With PET-MAD-S 1.6 (machine-learned potential), we obtain for Sr2CoNbO6 (space group Fm-3m) a softest optical mode frequency at q = 0 (negative if unstable) of -33.97 cm-1.
With SevenNet-l3i5 (machine-learned potential), we obtain for Nd2MnIr4As3 (space group P-4m2) (remark: doubtful: it relaxed to a cell whose proportions differ from the given one's by over 8%) a softest optical mode frequency at q = 0 (negative if unstable) of 47.12 cm-1.
Calculations on ordered Ni3Al0.5Ga0.5Si2 (space group P6/mmm) with HSE06 yield a softest optical mode frequency at q = 0 (negative if unstable) of 93.53 cm-1.
With HSE06, we obtain for BaZnInGa2 (space group Imm2) a softest optical mode frequency at q = 0 (negative if unstable) of 70.95 cm-1.
With PET-MAD-S 1.6 (machine-learned potential), we obtain for Cd3Hg2ZnTe6 (space group Cm) a softest optical mode frequency at q = 0 (negative if unstable) of 19.25 cm-1.
Calculations on GeSiO4 (space group I41md) (+3% biaxial strain in the (001) plane) with PBEsol yield a softest optical mode frequency at q = 0 (negative if unstable) of 182.5 cm-1, an orientationally averaged electronic relative permittivity εr,∞ of 3.972, a directionally averaged long-wavelength refractive index of 1.993 and a birefringence Δn (ne − no) of 0.051.
With MACE-MPA-0 (machine-learned potential), we obtain for KGaGeO4 (space group I-4) a softest optical mode frequency at q = 0 (negative if unstable) of 102.0 cm-1.
Calculations on HfTi2Ta2N5 (space group R-3m) with PET-OMat-S (machine-learned potential) yield a softest optical mode frequency at q = 0 (negative if unstable) of 76.78 cm-1.
Calculations on Fe3N2 (space group R-3c) with PBEsol yield a softest optical mode frequency at q = 0 (negative if unstable) of 176.3 cm-1.
Calculations on BaRu2GeP (space group I4mm) with HSE06 yield a softest optical mode frequency at q = 0 (negative if unstable) of 93.62 cm-1.
With rigid-ion Morse (force field), we obtain for BaCa3Ge4O12 (space group Pm) (remark: doubtful) a softest optical mode frequency at q = 0 (negative if unstable) of 75.41 cm-1.
With rVV10, we obtain for C6H4BClF3AsO2 (space group C2/c) a softest optical mode frequency at q = 0 (negative if unstable) of 15.98 cm-1.
With PET-OMAD-S (machine-learned potential), we obtain for LaAuGa6 (space group P4/mmm) a softest optical mode frequency at q = 0 (negative if unstable) of 30.53 cm-1.
Calculations on CsBe4P3 (space group P4/mmm) with PBEsol yield a softest optical mode frequency at q = 0 (negative if unstable) of 73.88 cm-1.
With PET-MAD-S 1.6+D3(BJ) (machine-learned potential), we obtain for CO2 (space group Pnma) a softest optical mode frequency at q = 0 (negative if unstable) of 50.04 cm-1.
With rVV10, we obtain for C4H6Cl10Si4 (space group P-1) a softest optical mode frequency at q = 0 (negative if unstable) of 38.56 cm-1.